[r²SCAN] Pd3Ag (Imm2): real part of the dielectric function at 633 nm = -8.8, imaginary part of the relative permittivity at 633 nm = 17
[r²SCAN] monoclinic Pd8BAs2 (C2/m, no. 12): real part of the dielectric function at 633 nm = -3.0, imaginary part of the relative permittivity at 633 nm = 18
[r²SCAN] monoclinic strontium aluminum silicide Sr2Al2Si3 (C2/m, no. 12): real part of the dielectric function at 633 nm = 14, imaginary part of the relative permittivity at 633 nm = 12
[r²SCAN] cubic Ag-Ga compound Ag3Ga8 (Pm-3m, no. 221): real part of the dielectric function at 633 nm = -30, imaginary part of the relative permittivity at 633 nm = 20
[r2SCAN+U] K2FeIrO6 (Fm-3m): real part of the dielectric function at 633 nm = 3.5, imaginary part of the relative permittivity at 633 nm = 6.8
[r²SCAN] hexagonal yttrium magnesium carbide Y2MgC (P63/mmc, no. 194): real part of the dielectric function at 633 nm = 0.52, imaginary part of the relative permittivity at 633 nm = 12
[r²SCAN] La3In7 (Cmmm): real part of the dielectric function at 633 nm = -15, imaginary part of the relative permittivity at 633 nm = 23
[r2SCAN+rVV10] orthorhombic Sr-Ag-Bi compound SrAgBi (Pnma, no. 62): real part of the dielectric function at 633 nm = 21, imaginary part of the relative permittivity at 633 nm = 15
[r²SCAN] tetragonal Sc-Mg-Rh compound ScMgRh2 (P4/mmm, no. 123): real part of the dielectric function at 633 nm = -6.2, imaginary part of the relative permittivity at 633 nm = 14
[r²SCAN] MgRu2B2 (P4/mbm): real part of the dielectric function at 633 nm = 1.1, imaginary part of the relative permittivity at 633 nm = 19
[r²SCAN] cubic Ta-Cu-Be compound Ta6Cu8Be15 (Fm-3m, no. 225): real part of the dielectric function at 633 nm = -2.8, imaginary part of the relative permittivity at 633 nm = 22
[r²SCAN] orthorhombic Hf-Ta-Mo compound HfTa2Mo (Immm, no. 71): real part of the dielectric function at 633 nm = 0.76, imaginary part of the relative permittivity at 633 nm = 18